one adsorbed copper atom on the (111) surface of Cu was studied in r2SCAN+rVV10, where its distance to the closest Cu atom at the energetically most favorable site equals 2.35 Å, its height above the topmost atom of the clean surface at the most stable adsorption site equals 1.81 Å, its Bader charge at the most stable site equals 0.04 e, its adatom local spin magnetic moment, magnitude, by Hirshfeld analysis at the energetically most favorable site equals 0.00 μB and its energy in the hcp hollow less that in the fcc hollow equals 0.014 eV.